Relaxed structures from a DFT study of Cl on C's site at the threading edge (a-type) dislocation in SiC (P63mc)

They can include metastable forms and reference structures, such as a clean host or a free molecule. Learned potentials proposed many of the starting structures, and made any amorphous part.

The defect in the perfect supercell (C239ClSi240, net moment 1 μB), relaxed in r2SCAN:
480
Lattice="15.3883 -15.992 0 15.3883 15.992 0 0 0 10.0766" pbc="T T T"
Si 13.829 -13.318 0.003
Si 15.372 -10.616 0.001
Si 18.483 -10.616 0.001
Si 4.648 -2.677 0.012
Si 6.186 -0.019 0.013
Si 9.248 -0.001 -0.001
Si 24.606 -0.001 -0.001
Si 27.669 -0.019 0.013
Si 4.637 2.674 0.003
Si 13.819 13.315 0.012
Si 16.927 13.309 0
Si 16.927 -13.046 0.09
Si 3.551 -0.27 0.192
Si 30.304 -0.27 0.192
C 15.387 -15.989 1.939
C 13.841 -13.322 1.881
C 16.927 -13.298 1.901
C 12.308 -10.657 1.886
C 15.383 -10.646 1.887
C 18.472 -10.646 1.887
C 7.697 -8 1.887
C 10.772 -7.995 1.887
C 13.847 -7.988 1.887
C 16.927 -7.988 1.887
C 20.007 -7.988 1.887
C 6.163 -5.34 1.887
C 9.237 -5.333 1.887
C 12.312 -5.328 1.887
C 15.389 -5.326 1.887
C 18.466 -5.326 1.887
C 21.543 -5.328 1.887
C 24.617 -5.333 1.887
C 4.627 -2.694 1.899
C 7.702 -2.668 1.888
C 10.777 -2.665 1.887
C 13.852 -2.663 1.887
C 16.927 -2.663 1.887
C 20.003 -2.663 1.887
C 23.077 -2.665 1.887
C 26.153 -2.668 1.888
C 3.08 0.003 1.939
C 6.189 0.007 1.9
C 9.247 -0.001 1.887
C 12.317 0.001 1.887
C 15.39 0.002 1.887
C 18.464 0.002 1.887
C 21.538 0.001 1.887
C 24.608 -0.001 1.887
C 27.666 0.007 1.9
C 4.626 2.67 1.881
C 7.701 2.669 1.887
C 10.775 2.666 1.887
C 13.851 2.666 1.887
C 16.927 2.666 1.887
C 20.003 2.666 1.887
C 23.079 2.666 1.887
C 26.154 2.669 1.886
C 6.159 5.335 1.886
C 9.235 5.331 1.887
C 12.311 5.33 1.887
C 15.389 5.33 1.887
C 18.466 5.33 1.887
C 21.543 5.33 1.887
C 24.62 5.331 1.887
C 7.694 7.997 1.887
C 10.77 7.992 1.887
C 13.849 7.993 1.887
C 16.927 7.992 1.887
C 20.006 7.993 1.887
C 12.303 10.652 1.887
C 15.388 10.654 1.886
C 18.466 10.654 1.886
C 13.839 13.298 1.899
C 16.927 13.321 1.881
Si 15.374 -14.206 2.515
Si 13.843 -11.542 2.518
Si 16.927 -11.507 2.536
Si 9.233 -8.885 2.518
Si 12.309 -8.88 2.518
Si 15.385 -8.869 2.521
Si 18.47 -8.869 2.521
Si 21.546 -8.88 2.518
Si 7.699 -6.224 2.518
Si 10.774 -6.218 2.518
Si 13.849 -6.212 2.518
Si 16.927 -6.211 2.519
Si 20.006 -6.212 2.518
Si 23.081 -6.218 2.518
Si 6.166 -3.568 2.524
Si 9.239 -3.556 2.518
Si 12.314 -3.552 2.518
Si 21.541 -3.552 2.518
Si 24.615 -3.556 2.518
Si 15.389 -3.549 2.518
Si 18.465 -3.55 2.518
Si 1.539 -0.899 2.519
Si 4.654 -0.909 2.508
Si 7.713 -0.89 2.525
Si 10.781 -0.889 2.518
Si 13.853 -0.887 2.518
Si 16.927 -0.886 2.518
Si 20.002 -0.887 2.518
Si 23.074 -0.889 2.518
Si 26.141 -0.89 2.525
Si 29.2 -0.909 2.507
Si 3.092 1.786 2.516
Si 6.171 1.776 2.523
Si 9.239 1.775 2.518
Si 12.314 1.777 2.518
Si 15.39 1.778 2.518
Si 18.465 1.778 2.518
Si 21.541 1.777 2.518
Si 24.616 1.775 2.518
Si 27.683 1.776 2.523
Si 4.623 4.45 2.518
Si 7.699 4.443 2.518
Si 10.774 4.442 2.518
Si 13.851 4.442 2.518
Si 16.927 4.443 2.518
Si 20.004 4.442 2.518
Si 23.081 4.442 2.518
Si 26.156 4.443 2.517
Si 9.233 7.107 2.518
Si 12.31 7.106 2.518
Si 15.388 7.106 2.518
Si 18.467 7.106 2.518
Si 21.544 7.106 2.518
Si 10.767 9.768 2.518
Si 13.847 9.77 2.518
Si 16.927 9.768 2.517
Si 20.008 9.77 2.518
Si 12.301 12.424 2.524
Si 15.382 12.427 2.521
Si 18.472 12.427 2.521
C 15.371 -14.202 4.393
C 13.848 -11.543 4.411
C 16.927 -11.535 4.409
C 9.235 -8.885 4.413
C 12.311 -8.881 4.412
C 15.388 -8.876 4.413
C 18.467 -8.876 4.413
C 21.544 -8.881 4.412
C 7.699 -6.223 4.413
C 10.775 -6.219 4.413
C 13.851 -6.215 4.412
C 16.927 -6.214 4.413
C 20.004 -6.215 4.412
C 23.079 -6.219 4.412
C 6.166 -3.561 4.416
C 9.241 -3.557 4.412
C 12.315 -3.553 4.413
C 15.39 -3.551 4.413
C 18.465 -3.551 4.413
C 21.54 -3.553 4.413
C 24.614 -3.557 4.412
C 1.539 -0.911 4.397
C 4.636 -0.899 4.404
C 7.706 -0.893 4.416
C 10.778 -0.889 4.413
C 13.853 -0.887 4.413
C 16.927 -0.887 4.413
C 20.002 -0.887 4.413
C 23.076 -0.889 4.413
C 26.148 -0.893 4.416
C 29.219 -0.899 4.404
C 3.095 1.79 4.393
C 6.16 1.778 4.416
C 9.236 1.776 4.413
C 12.313 1.777 4.413
C 15.389 1.778 4.413
C 18.465 1.778 4.413
C 21.542 1.777 4.413
C 24.618 1.776 4.413
C 27.695 1.778 4.416
C 4.618 4.449 4.411
C 7.695 4.443 4.412
C 10.773 4.442 4.413
C 13.85 4.442 4.413
C 16.927 4.443 4.413
C 20.005 4.442 4.413
C 23.082 4.442 4.413
C 26.16 4.442 4.412
C 9.231 7.107 4.413
C 12.309 7.106 4.413
C 15.388 7.107 4.413
C 18.467 7.107 4.413
C 21.545 7.106 4.413
C 10.767 9.769 4.413
C 13.847 9.77 4.413
C 16.927 9.771 4.413
C 20.008 9.77 4.413
C 12.3 12.431 4.416
C 15.385 12.433 4.413
C 18.47 12.433 4.413
Si 13.842 -13.321 5.03
Si 16.927 -13.337 5.009
Si 12.307 -10.657 5.035
Si 15.386 -10.653 5.035
Si 18.469 -10.653 5.035
Si 7.696 -7.998 5.037
Si 10.772 -7.994 5.036
Si 13.848 -7.989 5.036
Si 16.927 -7.988 5.036
Si 20.007 -7.989 5.036
Si 6.16 -5.335 5.038
Si 9.236 -5.332 5.036
Si 12.312 -5.328 5.037
Si 15.389 -5.326 5.037
Si 18.466 -5.326 5.037
Si 21.543 -5.328 5.037
Si 24.618 -5.332 5.036
Si 4.625 -2.67 5.034
Si 7.703 -2.67 5.037
Si 10.776 -2.665 5.037
Si 13.851 -2.663 5.037
Si 16.927 -2.662 5.037
Si 20.003 -2.663 5.037
Si 23.078 -2.665 5.036
Si 26.152 -2.67 5.037
Si 3.079 -0.003 5.003
Si 6.163 -0.006 5.034
Si 9.24 -0.002 5.038
Si 12.315 0.001 5.037
Si 15.39 0.002 5.037
Si 18.465 0.002 5.037
Si 21.54 0.001 5.037
Si 24.614 -0.002 5.038
Si 27.692 -0.006 5.034
Si 4.624 2.671 5.03
Si 7.699 2.664 5.038
Si 10.774 2.665 5.037
Si 13.851 2.666 5.037
Si 16.927 2.667 5.037
Si 20.004 2.666 5.037
Si 23.08 2.665 5.037
Si 26.156 2.664 5.038
Si 6.159 5.335 5.035
Si 9.234 5.33 5.036
Si 12.311 5.33 5.037
Si 15.389 5.331 5.037
Si 18.466 5.331 5.037
Si 21.543 5.33 5.037
Si 24.62 5.33 5.036
Si 7.695 7.998 5.036
Si 10.771 7.994 5.037
Si 13.849 7.995 5.037
Si 16.927 7.995 5.037
Si 20.006 7.995 5.037
Si 12.306 10.657 5.038
Si 15.386 10.658 5.037
Si 18.469 10.658 5.037
Si 13.842 13.323 5.034
Si 16.927 13.315 5.03
Si 15.387 15.99 5.003
C 13.85 -13.323 6.924
C 16.927 -13.267 6.909
C 12.309 -10.659 6.924
C 15.385 -10.649 6.924
C 18.47 -10.649 6.924
C 7.696 -7.998 6.925
C 10.773 -7.995 6.925
C 13.848 -7.989 6.924
C 16.927 -7.989 6.925
C 20.007 -7.989 6.924
C 6.161 -5.336 6.926
C 9.237 -5.332 6.925
C 12.312 -5.328 6.925
C 15.389 -5.327 6.925
C 18.466 -5.327 6.925
C 21.543 -5.328 6.925
C 24.618 -5.332 6.925
C 4.625 -2.674 6.923
C 7.704 -2.67 6.922
C 10.777 -2.665 6.925
C 13.852 -2.663 6.925
C 16.927 -2.663 6.925
C 20.003 -2.663 6.925
C 23.078 -2.665 6.925
C 26.151 -2.67 6.922
C 3.129 -0.028 6.906
C 6.168 -0.001 6.924
C 9.241 -0.001 6.926
C 12.315 0.001 6.925
C 15.39 0.001 6.925
C 18.465 0.001 6.925
C 21.54 0.001 6.925
C 24.613 -0.001 6.926
C 27.687 -0.001 6.923
C 30.726 -0.028 6.906
C 4.616 2.669 6.924
C 7.698 2.665 6.926
C 10.774 2.665 6.925
C 13.851 2.666 6.925
C 16.927 2.666 6.925
C 20.004 2.666 6.925
C 23.08 2.665 6.925
C 26.157 2.665 6.926
C 6.158 5.333 6.924
C 9.234 5.33 6.925
C 12.311 5.33 6.925
C 15.389 5.33 6.925
C 18.466 5.33 6.925
C 21.543 5.33 6.925
C 24.62 5.33 6.925
C 7.694 7.997 6.925
C 10.77 7.994 6.925
C 13.849 7.994 6.925
C 16.927 7.994 6.925
C 20.006 7.994 6.925
C 12.306 10.656 6.926
C 15.387 10.658 6.926
C 18.468 10.658 6.926
C 13.842 13.318 6.923
C 16.927 13.324 6.92
Si 1.539 0.887 6.974
Si 15.383 -12.422 7.545
Si 18.472 -12.422 7.545
Si 3.085 -1.791 7.546
Si 4.633 0.887 7.547
Si 29.221 0.887 7.547
Si 15.381 14.201 7.546
Si 12.305 -12.435 7.555
Si 10.768 -9.771 7.556
Si 13.843 -9.763 7.552
Si 16.927 -9.763 7.552
Si 20.012 -9.763 7.552
Si 9.233 -7.108 7.556
Si 12.308 -7.103 7.556
Si 15.387 -7.101 7.556
Si 18.468 -7.101 7.556
Si 21.546 -7.103 7.556
Si 4.622 -4.449 7.559
Si 7.698 -4.445 7.556
Si 10.773 -4.441 7.556
Si 13.85 -4.439 7.556
Si 16.927 -4.438 7.556
Si 20.005 -4.439 7.556
Si 23.081 -4.441 7.556
Si 26.157 -4.445 7.556
Si 6.166 -1.783 7.552
Si 9.239 -1.778 7.557
Si 12.314 -1.775 7.557
Si 15.389 -1.774 7.556
Si 18.465 -1.774 7.556
Si 21.541 -1.775 7.556
Si 24.616 -1.778 7.556
Si 27.689 -1.783 7.551
Si 7.705 0.886 7.559
Si 10.778 0.889 7.557
Si 13.852 0.89 7.557
Si 16.927 0.89 7.557
Si 20.003 0.89 7.557
Si 23.077 0.889 7.557
Si 26.15 0.886 7.559
Si 6.162 3.557 7.555
Si 9.236 3.554 7.557
Si 12.313 3.554 7.556
Si 15.389 3.554 7.556
Si 18.466 3.554 7.556
Si 21.542 3.554 7.556
Si 24.618 3.554 7.557
Si 7.698 6.221 7.556
Si 10.773 6.218 7.556
Si 13.85 6.218 7.556
Si 16.927 6.219 7.556
Si 20.005 6.218 7.556
Si 23.082 6.218 7.556
Si 9.233 8.884 7.556
Si 12.309 8.881 7.557
Si 15.388 8.882 7.557
Si 18.467 8.882 7.557
Si 21.546 8.881 7.557
Si 13.844 11.543 7.559
Si 16.927 11.544 7.556
C 12.303 -12.431 9.449
C 13.837 -9.757 9.448
C 20.017 -9.757 9.448
C 3.078 -1.829 9.432
C 6.181 -1.79 9.44
C 27.673 -1.79 9.44
C 4.67 0.919 9.433
C 29.184 0.919 9.433
C 6.163 3.561 9.449
C 16.927 11.54 9.45
C 15.388 14.163 9.432
C 15.37 -12.407 9.45
C 18.485 -12.407 9.45
C 10.768 -9.77 9.45
C 16.927 -9.759 9.45
C 9.234 -7.109 9.451
C 12.307 -7.102 9.45
C 15.387 -7.101 9.451
C 18.468 -7.101 9.451
C 21.547 -7.102 9.45
C 4.628 -4.457 9.452
C 7.701 -4.449 9.451
C 10.774 -4.441 9.451
C 13.85 -4.439 9.451
C 16.927 -4.439 9.451
C 20.005 -4.439 9.451
C 23.081 -4.441 9.451
C 26.154 -4.449 9.451
C 9.244 -1.778 9.451
C 12.316 -1.776 9.451
C 15.39 -1.775 9.451
C 18.465 -1.775 9.451
C 21.539 -1.776 9.451
C 24.611 -1.778 9.451
Cl 1.539 0.891 9.454
C 7.717 0.887 9.452
C 10.783 0.889 9.451
C 13.854 0.89 9.451
C 16.927 0.89 9.451
C 20.001 0.89 9.451
C 23.072 0.889 9.451
C 26.138 0.887 9.452
C 9.238 3.554 9.451
C 12.314 3.554 9.451
C 15.389 3.554 9.451
C 18.465 3.554 9.451
C 21.541 3.554 9.451
C 24.617 3.555 9.451
C 7.699 6.222 9.45
C 10.773 6.217 9.451
C 13.85 6.217 9.451
C 16.927 6.217 9.451
C 20.005 6.217 9.451
C 23.082 6.217 9.451
C 9.233 8.883 9.451
C 12.307 8.877 9.451
C 15.387 8.879 9.451
C 18.467 8.879 9.451
C 21.547 8.877 9.451
C 13.838 11.535 9.452
Si 12.301 -10.656 10.075
Si 7.695 -8 10.075
Si 10.77 -7.994 10.075
Si 13.844 -7.982 10.075
Si 16.927 -7.98 10.075
Si 20.011 -7.982 10.075
Si 6.162 -5.34 10.075
Si 9.236 -5.333 10.075
Si 12.31 -5.326 10.075
Si 15.388 -5.324 10.075
Si 18.467 -5.324 10.075
Si 21.544 -5.326 10.075
Si 24.618 -5.333 10.075
Si 7.709 -2.673 10.074
Si 10.778 -2.664 10.075
Si 13.852 -2.662 10.075
Si 16.927 -2.662 10.075
Si 20.003 -2.662 10.075
Si 23.076 -2.664 10.075
Si 26.145 -2.673 10.074
Si 12.318 0.001 10.075
Si 15.39 0.002 10.075
Si 18.464 0.002 10.075
Si 21.537 0.001 10.075
Si 7.703 2.662 10.075
Si 10.777 2.665 10.075
Si 13.852 2.666 10.075
Si 16.927 2.666 10.075
Si 20.003 2.666 10.075
Si 23.078 2.665 10.075
Si 26.151 2.662 10.075
Si 6.165 5.336 10.075
Si 9.237 5.33 10.075
Si 12.312 5.33 10.075
Si 15.389 5.33 10.075
Si 18.466 5.33 10.075
Si 21.542 5.33 10.075
Si 24.618 5.33 10.075
Si 7.696 7.998 10.075
Si 10.771 7.992 10.075
Si 13.849 7.993 10.075
Si 16.927 7.994 10.075
Si 20.006 7.993 10.075
Si 12.304 10.652 10.075
Si 15.384 10.656 10.075
Si 18.471 10.656 10.075

The defect in the perfect supercell (C239ClSi240, charge -1), relaxed in r2SCAN:
480
Lattice="15.3883 -15.992 0 15.3883 15.992 0 0 0 10.0766" pbc="T T T"
Si 13.822 -13.311 0.006
Si 15.367 -10.617 0.004
Si 18.478 -10.624 0.004
Si 7.694 -7.998 -0.001
Si 13.842 -7.982 0
Si 16.926 -7.984 0
Si 20.009 -7.988 -0.001
Si 6.158 -5.334 0
Si 9.234 -5.334 0
Si 12.309 -5.325 -0.001
Si 15.387 -5.325 -0.001
Si 18.466 -5.327 -0.001
Si 10.777 -2.663 0
Si 13.851 -2.663 -0.001
Si 23.078 -2.665 -0.001
Si 26.15 -2.67 0
Si 4.647 -2.636 0.032
Si 6.144 -0.042 0.032
Si 9.238 -0.001 0
Si 12.314 0.001 -0.001
Si 24.605 0 -0.001
Si 27.65 -0.005 0.004
Si 4.635 2.667 0
Si 12.306 10.653 -0.001
Si 13.823 13.297 0.004
Si 16.935 13.309 0
Si 16.918 -13.032 0.099
Si 30.517 -0.141 0.1
Si 3.668 -0.341 0.247
C 13.83 -13.316 1.875
C 16.919 -13.297 1.903
C 12.305 -10.656 1.886
C 15.379 -10.645 1.89
C 18.469 -10.648 1.889
C 7.698 -8.002 1.888
C 10.772 -7.995 1.887
C 13.847 -7.988 1.888
C 16.927 -7.989 1.888
C 20.006 -7.989 1.887
C 6.167 -5.345 1.888
C 9.239 -5.334 1.888
C 12.313 -5.328 1.888
C 15.389 -5.326 1.888
C 18.466 -5.327 1.888
C 21.543 -5.328 1.887
C 24.619 -5.331 1.887
C 4.63 -2.719 1.917
C 7.702 -2.67 1.889
C 10.78 -2.666 1.888
C 13.853 -2.664 1.888
C 16.928 -2.663 1.888
C 20.003 -2.664 1.888
C 23.078 -2.665 1.888
C 26.153 -2.667 1.888
C 3.053 0.014 1.946
C 6.208 0.015 1.917
C 9.252 -0.003 1.888
C 12.319 0 1.888
C 15.391 0.001 1.888
C 18.465 0.001 1.887
C 21.539 0.001 1.887
C 24.611 0 1.888
C 27.679 -0.001 1.89
C 30.747 -0.009 1.903
C 4.627 2.67 1.875
C 7.702 2.672 1.886
C 10.775 2.665 1.888
C 13.851 2.665 1.887
C 16.927 2.666 1.887
C 20.003 2.666 1.887
C 23.078 2.666 1.887
C 26.152 2.667 1.886
C 6.158 5.335 1.886
C 9.235 5.333 1.887
C 12.311 5.33 1.887
C 15.387 5.329 1.887
C 18.465 5.33 1.887
C 21.542 5.329 1.887
C 24.619 5.33 1.887
C 7.694 7.998 1.887
C 10.77 7.995 1.887
C 13.848 7.993 1.887
C 16.925 7.991 1.887
C 20.006 7.993 1.888
C 12.306 10.657 1.887
C 15.385 10.656 1.886
C 18.463 10.651 1.886
C 13.839 13.317 1.889
C 16.928 13.314 1.875
Si 15.363 -14.201 2.509
Si 13.842 -11.541 2.522
Si 16.925 -11.513 2.549
Si 9.233 -8.885 2.519
Si 12.308 -8.88 2.519
Si 15.384 -8.872 2.524
Si 18.468 -8.876 2.523
Si 21.544 -8.884 2.518
Si 7.699 -6.224 2.518
Si 10.773 -6.217 2.519
Si 13.848 -6.213 2.52
Si 16.927 -6.214 2.52
Si 20.005 -6.216 2.519
Si 23.081 -6.219 2.519
Si 6.163 -3.571 2.53
Si 9.237 -3.555 2.518
Si 12.312 -3.552 2.519
Si 15.389 -3.551 2.519
Si 18.465 -3.551 2.519
Si 21.541 -3.553 2.519
Si 24.617 -3.556 2.52
Si 1.541 -0.904 2.512
Si 4.651 -0.909 2.469
Si 7.713 -0.886 2.53
Si 10.779 -0.889 2.518
Si 13.852 -0.887 2.519
Si 16.927 -0.887 2.519
Si 20.002 -0.887 2.519
Si 23.076 -0.889 2.519
Si 26.147 -0.891 2.524
Si 29.204 -0.906 2.548
Si 3.091 1.782 2.513
Si 6.172 1.773 2.526
Si 9.233 1.773 2.518
Si 12.311 1.776 2.519
Si 15.388 1.778 2.518
Si 18.464 1.778 2.518
Si 21.54 1.778 2.518
Si 24.614 1.777 2.519
Si 27.687 1.778 2.521
Si 4.621 4.443 2.518
Si 7.697 4.441 2.517
Si 10.771 4.44 2.518
Si 13.849 4.442 2.518
Si 16.926 4.443 2.518
Si 20.003 4.444 2.518
Si 23.08 4.443 2.518
Si 26.156 4.444 2.519
Si 9.233 7.106 2.518
Si 12.31 7.106 2.518
Si 15.388 7.107 2.518
Si 18.466 7.109 2.518
Si 21.544 7.108 2.518
Si 10.769 9.77 2.519
Si 13.849 9.771 2.518
Si 16.929 9.77 2.517
Si 20.008 9.775 2.518
Si 12.304 12.431 2.523
Si 15.389 12.433 2.518
Si 18.478 12.425 2.526
C 15.345 -14.191 4.364
C 13.844 -11.542 4.414
C 16.926 -11.549 4.415
C 9.235 -8.886 4.413
C 12.31 -8.881 4.413
C 15.387 -8.878 4.416
C 18.466 -8.878 4.415
C 21.544 -8.88 4.412
C 7.7 -6.224 4.414
C 10.776 -6.22 4.413
C 13.851 -6.215 4.413
C 16.927 -6.214 4.414
C 20.005 -6.215 4.413
C 23.081 -6.218 4.413
C 6.169 -3.562 4.42
C 9.244 -3.559 4.411
C 12.316 -3.553 4.413
C 15.391 -3.551 4.413
C 18.466 -3.551 4.413
C 21.541 -3.552 4.413
C 24.616 -3.555 4.413
C 1.537 -0.932 4.374
C 4.631 -0.898 4.39
C 7.709 -0.896 4.42
C 10.78 -0.889 4.414
C 13.853 -0.888 4.414
C 16.928 -0.887 4.413
C 20.002 -0.887 4.413
C 23.077 -0.888 4.413
C 26.153 -0.89 4.416
C 29.235 -0.888 4.415
C 3.115 1.799 4.374
C 6.162 1.78 4.418
C 9.237 1.775 4.414
C 12.313 1.777 4.413
C 15.389 1.778 4.413
C 18.465 1.778 4.413
C 21.54 1.777 4.413
C 24.615 1.777 4.413
C 27.689 1.777 4.414
C 7.695 4.443 4.413
C 10.772 4.441 4.413
C 13.849 4.442 4.413
C 16.927 4.442 4.413
C 20.004 4.442 4.413
C 23.081 4.442 4.413
C 26.158 4.443 4.413
C 4.619 4.452 4.41
C 9.232 7.107 4.413
C 12.309 7.106 4.413
C 15.387 7.106 4.413
C 18.466 7.107 4.413
C 21.545 7.106 4.413
C 10.768 9.771 4.413
C 13.845 9.768 4.412
C 16.927 9.77 4.413
C 20.008 9.77 4.414
C 12.304 12.435 4.415
C 15.38 12.43 4.41
C 18.466 12.431 4.418
Si 16.927 -13.403 5.032
Si 13.843 -13.324 5.026
Si 12.309 -10.657 5.036
Si 15.394 -10.664 5.036
Si 18.462 -10.665 5.035
Si 7.696 -7.995 5.037
Si 10.772 -7.994 5.037
Si 13.849 -7.992 5.037
Si 16.927 -7.993 5.037
Si 20.005 -7.994 5.037
Si 6.16 -5.33 5.041
Si 9.236 -5.331 5.037
Si 12.312 -5.328 5.037
Si 15.389 -5.328 5.037
Si 18.466 -5.328 5.037
Si 21.543 -5.329 5.037
Si 24.619 -5.332 5.037
Si 4.623 -2.655 5.03
Si 7.703 -2.67 5.038
Si 10.775 -2.666 5.037
Si 13.851 -2.664 5.037
Si 16.927 -2.663 5.037
Si 20.003 -2.664 5.037
Si 23.08 -2.665 5.037
Si 26.157 -2.667 5.037
Si 0.065 0.037 5.031
Si 3.056 0.012 5.006
Si 6.149 -0.012 5.03
Si 9.235 -0.004 5.041
Si 12.312 -0.001 5.038
Si 15.388 0.001 5.037
Si 18.464 0.001 5.037
Si 21.54 0.001 5.037
Si 24.617 -0.001 5.037
Si 27.703 -0.004 5.036
Si 4.622 2.67 5.027
Si 7.694 2.66 5.04
Si 10.77 2.663 5.037
Si 13.848 2.665 5.037
Si 16.926 2.667 5.037
Si 20.002 2.667 5.037
Si 23.079 2.666 5.037
Si 26.155 2.664 5.036
Si 6.155 5.332 5.035
Si 9.231 5.328 5.037
Si 12.309 5.329 5.037
Si 15.387 5.331 5.037
Si 18.465 5.333 5.037
Si 21.543 5.332 5.037
Si 24.62 5.331 5.036
Si 7.694 7.996 5.037
Si 10.77 7.994 5.037
Si 13.848 7.994 5.036
Si 16.927 7.998 5.037
Si 20.006 7.998 5.037
Si 12.308 10.659 5.037
Si 15.386 10.659 5.035
Si 18.47 10.663 5.04
Si 13.85 13.331 5.035
Si 16.925 13.319 5.027
Si 1.541 0.887 6.819
C 13.849 -13.327 6.929
C 16.923 -13.251 6.93
C 12.306 -10.658 6.925
C 15.38 -10.647 6.926
C 18.47 -10.647 6.926
C 7.695 -7.999 6.926
C 10.772 -7.996 6.926
C 13.847 -7.988 6.926
C 16.927 -7.989 6.926
C 20.007 -7.989 6.925
C 6.16 -5.337 6.928
C 9.237 -5.333 6.926
C 12.312 -5.328 6.926
C 15.389 -5.327 6.926
C 18.466 -5.327 6.926
C 21.543 -5.328 6.926
C 24.619 -5.331 6.926
C 4.624 -2.675 6.921
C 7.707 -2.672 6.919
C 10.778 -2.666 6.926
C 13.853 -2.664 6.926
C 16.928 -2.663 6.926
C 20.003 -2.664 6.926
C 23.079 -2.665 6.926
C 26.154 -2.667 6.926
C 3.139 -0.036 6.911
C 6.168 -0.002 6.921
C 9.241 -0.001 6.928
C 12.315 0.001 6.926
C 15.39 0.001 6.926
C 18.465 0.001 6.926
C 21.539 0.001 6.925
C 24.611 0 6.925
C 27.682 0 6.926
C 30.708 -0.035 6.93
C 4.612 2.671 6.921
C 7.697 2.664 6.928
C 10.774 2.665 6.926
C 13.85 2.666 6.926
C 16.927 2.666 6.926
C 20.003 2.666 6.926
C 23.078 2.666 6.926
C 26.154 2.667 6.925
C 6.157 5.334 6.924
C 9.234 5.33 6.926
C 12.311 5.329 6.926
C 15.388 5.33 6.926
C 18.465 5.33 6.926
C 21.542 5.33 6.926
C 24.619 5.331 6.925
C 7.694 7.997 6.925
C 10.77 7.994 6.925
C 13.848 7.993 6.925
C 16.927 7.994 6.926
C 20.005 7.995 6.926
C 12.305 10.655 6.925
C 15.386 10.657 6.924
C 18.468 10.659 6.928
C 13.839 13.316 6.926
C 16.919 13.326 6.921
Si 15.391 -12.423 7.548
Si 18.463 -12.426 7.547
Si 29.226 0.878 7.547
Si 15.376 14.211 7.547
Si 12.306 -12.436 7.551
Si 10.769 -9.771 7.556
Si 13.844 -9.764 7.551
Si 16.927 -9.769 7.552
Si 20.009 -9.767 7.551
Si 9.233 -7.107 7.557
Si 12.308 -7.102 7.556
Si 15.387 -7.103 7.556
Si 18.467 -7.104 7.556
Si 21.545 -7.105 7.556
Si 4.623 -4.441 7.566
Si 7.697 -4.443 7.558
Si 10.772 -4.44 7.557
Si 13.849 -4.439 7.557
Si 16.927 -4.44 7.557
Si 20.005 -4.441 7.556
Si 23.082 -4.442 7.556
Si 26.158 -4.445 7.556
Si 3.086 -1.782 7.55
Si 6.165 -1.783 7.55
Si 9.236 -1.778 7.558
Si 12.312 -1.776 7.557
Si 15.389 -1.775 7.557
Si 18.465 -1.775 7.557
Si 21.541 -1.776 7.556
Si 24.617 -1.777 7.556
Si 27.696 -1.779 7.552
Si 4.624 0.883 7.55
Si 7.696 0.882 7.566
Si 10.773 0.887 7.559
Si 13.85 0.889 7.557
Si 16.926 0.89 7.557
Si 20.002 0.89 7.556
Si 23.076 0.889 7.556
Si 26.149 0.889 7.551
Si 6.155 3.552 7.554
Si 9.231 3.55 7.558
Si 12.309 3.552 7.557
Si 15.387 3.554 7.557
Si 18.464 3.555 7.557
Si 21.541 3.556 7.556
Si 24.617 3.556 7.556
Si 7.695 6.218 7.556
Si 10.77 6.216 7.556
Si 13.848 6.218 7.556
Si 16.927 6.22 7.557
Si 20.004 6.221 7.557
Si 23.081 6.22 7.557
Si 9.233 8.883 7.556
Si 12.309 8.88 7.556
Si 15.389 8.883 7.556
Si 18.467 8.887 7.558
Si 21.545 8.885 7.559
Si 13.846 11.543 7.551
Si 16.928 11.55 7.554
C 12.297 -12.431 9.445
C 13.833 -9.755 9.448
C 20.014 -9.76 9.448
C 3.06 -1.839 9.423
C 6.2 -1.803 9.428
C 4.661 0.935 9.424
C 26.136 0.893 9.448
C 6.162 3.562 9.447
C 13.843 11.535 9.448
C 16.923 11.539 9.447
C 15.356 -12.403 9.454
C 18.478 -12.411 9.454
C 10.766 -9.771 9.45
C 16.923 -9.76 9.451
C 9.234 -7.111 9.451
C 12.306 -7.101 9.451
C 15.386 -7.101 9.452
C 18.467 -7.102 9.451
C 21.547 -7.102 9.451
C 7.703 -4.453 9.453
C 4.63 -4.45 9.458
C 10.774 -4.442 9.452
C 13.851 -4.439 9.452
C 16.928 -4.439 9.451
C 20.005 -4.44 9.451
C 23.081 -4.441 9.451
C 26.157 -4.445 9.451
C 9.248 -1.779 9.453
C 12.318 -1.776 9.452
C 15.391 -1.775 9.452
C 18.466 -1.775 9.451
C 21.541 -1.776 9.451
C 24.614 -1.776 9.451
C 27.686 -1.78 9.451
Cl 1.533 0.891 9.46
C 7.708 0.879 9.458
C 10.782 0.888 9.453
C 13.854 0.889 9.452
C 16.928 0.89 9.451
C 20.001 0.89 9.451
C 23.072 0.89 9.451
C 29.191 0.899 9.454
C 9.236 3.553 9.452
C 12.313 3.554 9.451
C 15.389 3.554 9.451
C 18.464 3.554 9.451
C 21.54 3.554 9.451
C 24.614 3.555 9.45
C 7.698 6.223 9.45
C 10.772 6.218 9.451
C 13.849 6.217 9.451
C 16.926 6.217 9.451
C 20.003 6.217 9.451
C 23.081 6.216 9.451
C 9.233 8.885 9.451
C 12.308 8.879 9.451
C 15.386 8.878 9.45
C 18.466 8.881 9.452
C 21.547 8.876 9.452
C 15.371 14.19 9.454
Si 12.3 -10.654 10.075
Si 10.769 -7.994 10.075
Si 21.544 -5.328 10.075
Si 24.619 -5.332 10.075
Si 7.71 -2.674 10.072
Si 16.927 -2.663 10.075
Si 20.003 -2.664 10.075
Si 15.389 0.002 10.075
Si 18.464 0.002 10.075
Si 21.537 0.001 10.075
Si 7.696 2.652 10.074
Si 10.772 2.663 10.075
Si 13.85 2.665 10.075
Si 16.926 2.666 10.075
Si 20.002 2.667 10.075
Si 23.076 2.667 10.075
Si 26.148 2.67 10.075
Si 6.163 5.331 10.075
Si 9.234 5.327 10.075
Si 12.31 5.329 10.075
Si 15.388 5.33 10.075
Si 18.465 5.331 10.075
Si 21.541 5.332 10.075
Si 24.616 5.332 10.075
Si 7.696 7.996 10.075
Si 10.771 7.992 10.075
Si 13.849 7.993 10.075
Si 16.929 7.996 10.075
Si 20.006 7.997 10.075
Si 15.392 10.653 10.075
Si 18.477 10.666 10.074
